First-principles data

- YZnAsS [R-3m], in the unit cell of YZnPS: HSE06+D3(BJ) lowest Γ-point phonon frequency excluding acoustic modes (imaginary reported as negative) 48.82 cm-1
- NaAlS2 [C2/c]: LDA (remark: doubtful: it relaxed to a cell whose proportions differ from the given one's by over 8%) heat of formation -1.29 eV/atom